{"compound": "ZrCpCl3 adsorbed on Si-terminated ZrSi2(021) (axes c < a < b)", "method": "rev-vdW-DF2", "d(Zr_ads–Si_surf), shortest [Å]": 2.77, "shortest bond from adsorbate Zr to surface Zr [Å]": 3.61, "d(Cl_ads–Zr_surf), shortest [Å]": 2.66, "length of the longest Zr-C bond within the adsorbed species [Å]": 2.52, "intra-adsorbate C–C bond length [Å]": 1.42, "length of the longest Zr-Cl bond within the adsorbed species [Å]": 2.55}